First-principles data

LC-ωPBE-D3(BJ)/SMD//B3LYP-D4 with no outer waters run on aqueous conversion of [WO3(H3SiO4)]⁻ (tetrahedral, singlet, ligand bound by 1 O, protonated at O ×3) to [WO2(H3SiO4)(OH)2(H2O)]⁻ (octahedral, singlet, ligand bound by 1 O, protonated at O ×3), balanced by liquid water; ligand, in any protonation state: silicate (remark: not checked against measurements) finished: standard ΔG at 25 °C = 27.0 kJ/mol
PBE0-D3(BJ)/SMD//B3LYP-D4 with no outer waters run on the aqueous conversion of [Cu(C2H4NO2)(H2O)4]⁺ (octahedral, doublet, ligand bound by 1 amine N and 1 carboxyl O) to [Cu(C2H4NO2)(H2O)3]⁺ (square pyramidal, doublet, ligand bound by 1 amine N and 1 carboxyl O), balanced by liquid water; ligand, in any protonation state: glycinate (remark: not checked against measurements) finished: standard ΔG at 25 °C = -4.4 kJ/mol
ωB97M-V/SMD//B3LYP-D4 with no outer waters run on aqueous conversion of [Al(C3H2O4)(OH)(H2O)3] (octahedral, singlet, ligand bound by 2 carboxyl O) to [Al(C3H2O4)(OH)(H2O)2] (trigonal bipyramidal, singlet, ligand bound by 2 carboxyl O), balanced by liquid water; ligand, in any protonation state: malonate (remark: not checked against measurements) finished: standard ΔG at 25 °C = 7.9 kJ/mol
ωB97M-V/SMD//B3LYP-D4 with no outer waters run on aqueous conversion of [Pb(C3H4N2)(OH)(H2O)2]⁺ (distorted seesaw, singlet, ligand bound by 1 ring N, protonated at ring N) to [Pb(C3H4N2)(OH)]⁺ (bent, singlet, ligand bound by 1 ring N, protonated at ring N), balanced by liquid water; ligand, in any protonation state: pyrazole (remark: not checked against measurements) finished: standard ΔG at 25 °C = 6.5 kJ/mol